| formula | space group | functional | bulk modulus [GPa] | measured |
|---|---|---|---|---|
| orthorhombic ordered In<sub>0.5</sub>Ga<sub>0.5</sub>As<sub>0.625</sub>Sb<sub>0.375</sub> | Amm2 | PBEsol | 55 | - |
| MgHg2STeSe | P1 | r2SCAN | 47 | - |
| tetragonal TaW<sub>7</sub> | P-4m2 | EAM (force field) | 259 | - |
| orthorhombic Fr<sub>2</sub>MgS<sub>2</sub> | Ibam | PET-MAD-S 1.6 (machine-learned potential) | 23 | - |
| rhombohedral TaSe<sub>2</sub> | R-3m | rVV10 | 40 | TaSe2 (phase not stated): bulk modulus = 44 GPa |
| monoclinic Cs<sub>4</sub>IrSO<sub>3</sub> | Cm | SevenNet-0 (machine-learned potential) | 19 | - |
| monoclinic NaLiMnBr<sub>2</sub>Cl<sub>2</sub> | Pm | r2SCAN | 21 | - |
| Ag2NiAu | Cmmm | PET-OMat-S (machine-learned potential) | 118 | - |